First-principles data

crystal, case, functional, remark, result
"amorphous Si3N4 (F: 4.3 nm⁻², NH: 4.3 nm⁻²)", "Cl atom (bonded to Al; one of 3 alike) of intact adsorbed AlCl3, coverage 0.86 × 10¹⁴ cm⁻²", HSE06 ΔSCF on r²SCAN+rVV10 geometries, "not checked against measurements; one small patch, and a learned potential made the glass; the surface is metastable, as it has a lower form", "EB(Cl 2p3/2) − EB(Cl 2p3/2, Cl bonded to Al in AlCl3 gas) -2.74 eV"
uncovered (111) face of In2O3 in its bixbyite form, "Cl atom (in Cl3Hf; bonded to Hf) of reacted HfCl4 (split into Cl3Hf (on In and O) and Cl (on In)), coverage 0.56 × 10¹⁴ cm⁻²", r²SCAN ΔSCF on r²SCAN+rVV10 geometries, not checked against measurements; other products may be lower, "EB(Cl 2p3/2) − EB(Cl 2p3/2, Cl bonded to Hf in HfCl4 gas) -2.48 eV; initial-state contribution to the Cl 2p3/2 core-level shift relative to Cl bonded to Hf in gas-phase HfCl4 -1.34 eV; final-state relaxation contribution to the Cl 2p3/2 chemical shift from chlorine bonded to hafnium in the free HfCl4 molecule -1.14 eV"